Simulation summary

tetragonal Ca₄As₂O [I-42d] (carriers: holes) was studied in HSE06, where its mh* in the lightest direction (HSE06) equals 0.42 m_0, its largest principal hole effective mass (HSE06) equals 6.30 m_0, its assured valence-band density of states effective mass at the HSE06 level equals 1.75 m_0, its valence-band Nv*K* at the HSE06 level equals 2.5, its assured HSE06 complexity factor for holes equals 2.3 and its min[E_VB1(k) − E_VB2(k)] for the top two valence bands near the VBM (HSE06) equals 0.00 eV.